1. RuIr2 in I4/mmm: r2SCAN mean Bader basin volume V_Bader of Ru 12.6 Å^3, mean Bader basin volume V_Bader of Ir 14.6 Å^3
2. InSn2 in C2/m: r2SCAN mean Bader basin volume V_Bader of In 25.8 Å^3, mean Bader basin volume V_Bader of Sn 27.5 Å^3